First-principles data

Formula  Case  Functional  net restoring force F acting on the recoiling SiF at 121.26 fs [eV/Å]
Si(111):H (1 H per top Si) + 0.9 HF/nm²  recoil ejection of SiF from the surface, T = 0 K, supercell area 1.15 nm², one trajectory following a 9.024 eV outward normal recoil of the whole SiF species, with its Si atom 1.63 Å deeper than the topmost atom and 3 Si–Si bonds to the surface  r2SCAN molecular dynamics  0.24